r2SCAN+D3(BJ) run on Y2H2BrI3 (P3m1) finished: lattice constant a = 3.946 Å, lattice constant c = 15.11 Å
rVV10 run on TaW3Se6Te2 (#25), Ga incorporated on the W sublattice (site 2 of 3), 1 out of 6 finished: lattice constant a = 3.521 Å, lattice constant b = 13.20 Å, lattice constant c = 6.112 Å, mean distance from the doped site to its 6 nearest neighbours = 2.682 Å, change in volume per atom = 2.471 %